Simulation summary

Formula  System  Method  Remark  Result
*RuOF → *RuO + *F over Ru(0001)  -  r2SCAN+rVV10//rev-vdW-DF2  the same calculation in rev-vdW-DF2 missed its lab check  activation barrier from the adsorbed reactant 0.77 eV
elementary step N₂* → 2N* on the Mo(321) surface  -  r2SCAN+rVV10//rev-vdW-DF2  the same calculation in rev-vdW-DF2 missed its lab check  activation barrier from the adsorbed reactant 0.23 eV; energy of the transition state relative to the gas-phase reactant -1.80 eV
reaction hfac* → CHC(CF3)O* + CF3CO* on Ir(211)  hfac: hexafluoroacetylacetonate  optB88-vdW//rev-vdW-DF2  the same calculation in rev-vdW-DF2 missed its lab check  activation barrier from the adsorbed reactant 0.59 eV
loss of one Cl atom from adsorbed RhCl(CO)₂ to the Rh(111) surface, leaving Rh(CO)₂* and Cl*, at a chlorine precoverage of 3.0 atoms per nm²  1.01 nm² cell  RPBE//rev-vdW-DF2  -  activation barrier from the adsorbed reactant 0.42 eV; energy of the transition state relative to the gas-phase reactant -1.23 eV; energy of the transition state less that on the clean surface, both relative to the gas 0.50 eV